Simulation summary

According to r²SCAN, Cu4 Er3 Sn4 (011) (Immm, no. 71) (remark: on (011), nearest to Sn) has an energy barrier for H2 dissociation from the molecularly adsorbed state (r²SCAN) of 0.64 eV, a ΔE‡_diss from H2(g) (r²SCAN) of 0.38 eV, an adsorption energy ΔE_ads of H2 dissociated into neighboring fragments, calculated with r2SCAN of 0.13 eV and a transition-state (TS) energy for H2 splitting at the r2SCAN level of 0.38 eV.
According to r²SCAN, the (111) surface of Fe2AlB2 (Cmmm) (remark: on (111), nearest to Fe) has an energy barrier for H2 dissociation from the molecularly adsorbed state (r²SCAN) of 0.08 eV and a transition-state (TS) energy for H2 splitting at the r2SCAN level of -0.43 eV.